| crystal | space group | system | method | remark | result |
|---|---|---|---|---|---|
| Cu (copper) | Fm-3m, no. 225 | isolated 3.1 nm thick (111) slab, thickness: 15 atomic layers, top-side adsorbate: ordered F at 9 atoms/nm², temperature: 300 K, transport direction: [1-21] | PBEsol on rescaled r2SCAN geometries | not checked against measurements | width-normalized ballistic conductance at ΔEF = -0.2 eV 39.0 G₀/nm; width-normalized ballistic conductance at ΔEF = -0.1 eV 39.8 G₀/nm; width-normalized ballistic conductance at ΔEF = +0.1 eV 38.6 G₀/nm; width-normalized ballistic conductance at ΔEF = +0.2 eV 38.5 G₀/nm |
| Ag (elemental silver) | Fm-3m, no. 225 | isolated 0.95 nm thick (111) slab, 4 monolayers, 300 K, transport along [1-21] | RPBE on rescaled r2SCAN geometries | not checked against measurements | width-normalized ballistic conductance at ΔEF = -0.2 eV 10.3 G₀/nm; width-normalized ballistic conductance at ΔEF = -0.1 eV 10.4 G₀/nm; width-normalized ballistic conductance at ΔEF = +0.1 eV 10.8 G₀/nm; width-normalized ballistic conductance at ΔEF = +0.2 eV 10.8 G₀/nm |
| Ir | Fm-3m | free-standing 2.32 nm thick (110) film, 17 atomic layers, 300 K, current along [1-10] | DFT (r2SCAN) | not checked against measurements | conductance per unit width in the ballistic limit 46.1 G₀/nm; Sharvin conductance per unit area 1.54 ×10¹⁵ S/m²; ballistic conductance per area normalized to the bulk value 0.768; σ/σ_bulk (same constant τ) 0.584 |
| ZrN (zirconium mononitride) | Fm-3m, no. 225 | isolated 0.23 nm thick (100) slab, conduction along [001] at 300 K, thickness of 1 atomic plane | PBEsol + non-self-consistent spin-orbit coupling on rescaled r2SCAN geometries | not checked against measurements; a slightly lower magnetic state may exist | width-normalized ballistic conductance at ΔEF = -0.2 eV 3.42 G₀/nm; width-normalized ballistic conductance at ΔEF = -0.1 eV 4.04 G₀/nm; width-normalized ballistic conductance at ΔEF = +0.1 eV 4.96 G₀/nm; width-normalized ballistic conductance at ΔEF = +0.2 eV 5.36 G₀/nm |
| NiSi2 | Fm-3m | free-standing 1.24 nm thick (111) film, 12 atomic layers, both faces Si-terminated and cut 0.78 Å above the next Ni layer, with 8 Cl atoms/nm² adsorbed in an ordered layer on the top face, 300 K, current along [10-1] | DFT (r2SCAN) | not checked against measurements | width-normalized ballistic conductance at ΔEF = -0.2 eV 7.63 G₀/nm; width-normalized ballistic conductance at ΔEF = -0.1 eV 7.34 G₀/nm; width-normalized ballistic conductance at ΔEF = +0.1 eV 7.40 G₀/nm; width-normalized ballistic conductance at ΔEF = +0.2 eV 8.47 G₀/nm |
| PtAl | P2_13, no. 198 | isolated 1.72 nm thick (110) slab, conduction along [001] at 300 K, slab of 30 atomic layers cleaved to leave Al 0.65 Å above the underlying Al/Pt plane on each face | PBEsol on rescaled r2SCAN geometries | not checked against measurements | width-normalized ballistic conductance at ΔEF = -0.2 eV 6.90 G₀/nm; width-normalized ballistic conductance at ΔEF = -0.1 eV 6.99 G₀/nm; width-normalized ballistic conductance at ΔEF = +0.1 eV 7.08 G₀/nm; width-normalized ballistic conductance at ΔEF = +0.2 eV 6.36 G₀/nm |
| RhAl | Pm-3m | free-standing 0.84 nm thick (110) film, 4 atomic layers, 300 K, current along [1-10] | RPBE on rescaled r2SCAN geometries | not checked against measurements | conductance per unit width in the ballistic limit 4.82 G₀/nm; Sharvin conductance per unit area 0.437 ×10¹⁵ S/m²; ballistic conductance per area normalized to the bulk value 1.04; σ/σ_bulk (same constant τ) 0.821 |
| Au (gold) | Fm-3m, no. 225 | isolated 1.75 nm thick (110) slab, 12 monolayers, 300 K, transport along [1-10] | PBEsol + non-self-consistent spin-orbit coupling on rescaled r2SCAN geometries | not checked against measurements | width-normalized ballistic conductance at ΔEF = -0.2 eV 20.0 G₀/nm; width-normalized ballistic conductance at ΔEF = -0.1 eV 21.0 G₀/nm; width-normalized ballistic conductance at ΔEF = +0.1 eV 21.2 G₀/nm; width-normalized ballistic conductance at ΔEF = +0.2 eV 20.9 G₀/nm |
| Co | Fm-3m | free-standing 0.52 nm thick (100) film, 3 atomic layers, 300 K, current along [011] | r2SCAN on rescaled PBEsol geometries | not checked against measurements | width-normalized ballistic conductance at ΔEF = -0.2 eV 8.57 G₀/nm; width-normalized ballistic conductance at ΔEF = -0.1 eV 7.94 G₀/nm; width-normalized ballistic conductance at ΔEF = +0.1 eV 8.09 G₀/nm; width-normalized ballistic conductance at ΔEF = +0.2 eV 8.25 G₀/nm |
| MoP (molybdenum phosphide) | P-6m2, no. 187 | isolated 0.8 nm thick (0001) slab, 5 atomic layers, P-terminated on both sides, T = 300 K, transport along [11-20] | DFT (r2SCAN) | not checked against measurements | width-normalized ballistic conductance at ΔEF = -0.2 eV 11.3 G₀/nm; width-normalized ballistic conductance at ΔEF = -0.1 eV 11.1 G₀/nm; width-normalized ballistic conductance at ΔEF = +0.1 eV 5.73 G₀/nm; width-normalized ballistic conductance at ΔEF = +0.2 eV 4.14 G₀/nm |
| CoSi2 (cobalt disilicide) | Fm-3m, no. 225 | isolated 0.31 nm thick (111) slab, atomic layers: 3, termination: Si on Co (both faces), unrelaxed first interlayer spacing: 0.77 Å, temperature: 300 K, current direction: [10-1] | DFT (r2SCAN) | not checked against measurements | conductance per unit width in the ballistic limit 4.43 G₀/nm; Sharvin conductance per unit area 1.12 ×10¹⁵ S/m²; ballistic conductance per area normalized to the bulk value 1.40; σ/σ_bulk (same constant τ) 1.51 |
| W (tungsten) | Im-3m, no. 229 | isolated 1.12 nm thick (110) slab, 5 monolayers, 300 K, transport along [001] | PBEsol + non-self-consistent spin-orbit coupling on rescaled r2SCAN geometries | not checked against measurements | width-normalized ballistic conductance at ΔEF = -0.2 eV 14.6 G₀/nm; width-normalized ballistic conductance at ΔEF = -0.1 eV 14.9 G₀/nm; width-normalized ballistic conductance at ΔEF = +0.1 eV 17.7 G₀/nm; width-normalized ballistic conductance at ΔEF = +0.2 eV 18.4 G₀/nm |
| TiN (titanium mononitride) | Fm-3m, no. 225 | isolated 0.64 nm thick (100) slab, thickness: 3 atomic layers, top-side adsorbate: ordered H at 5.6 atoms/nm², temperature: 300 K, transport direction: [011] | PBEsol on rescaled r2SCAN geometries | not checked against measurements | width-normalized ballistic conductance at ΔEF = -0.2 eV 7.45 G₀/nm; width-normalized ballistic conductance at ΔEF = -0.1 eV 7.39 G₀/nm; width-normalized ballistic conductance at ΔEF = +0.1 eV 7.92 G₀/nm; width-normalized ballistic conductance at ΔEF = +0.2 eV 8.96 G₀/nm |
| NiAl (nickel monoaluminide) | Pm-3m, no. 221 | isolated 3.04 nm thick (110) slab, thickness: 15 atomic layers, top-side adsorbate: ordered N at 8.6 atoms/nm², temperature: 300 K, transport direction: [1-10] | DFT (r2SCAN) | not checked against measurements; the adsorbed layer is unstable against desorbing as molecules | width-normalized ballistic conductance at ΔEF = -0.2 eV 23.4 G₀/nm; width-normalized ballistic conductance at ΔEF = -0.1 eV 24.1 G₀/nm; width-normalized ballistic conductance at ΔEF = +0.1 eV 24.6 G₀/nm; width-normalized ballistic conductance at ΔEF = +0.2 eV 24.5 G₀/nm |
| TaAs (tantalum arsenide) | I4_1md, no. 109 | isolated 1.8 nm thick (112) slab, thickness: 16 atomic layers, surfaces: nonequivalent, top termination: Ta, temperature: 300 K, current direction: [11-1] | PBEsol on rescaled r2SCAN geometries | not checked against measurements; functionals differ widely on its moments | conductance per unit width in the ballistic limit 4.11 G₀/nm; Sharvin conductance per unit area 0.178 ×10¹⁵ S/m²; ballistic conductance per area normalized to the bulk value 7.14; σ/σ_bulk (same constant τ) 3.58 |
| Rh (rhodium metal) | Fm-3m, no. 225 | isolated 1.35 nm thick (110) slab, 10 monolayers, 300 K, transport along [1-10] | PBEsol on rescaled r2SCAN geometries | not checked against measurements; functionals differ widely on its moments | width-normalized ballistic conductance at ΔEF = -0.2 eV 30.3 G₀/nm; width-normalized ballistic conductance at ΔEF = -0.1 eV 30.1 G₀/nm; width-normalized ballistic conductance at ΔEF = +0.1 eV 28.8 G₀/nm; width-normalized ballistic conductance at ΔEF = +0.2 eV 30.6 G₀/nm |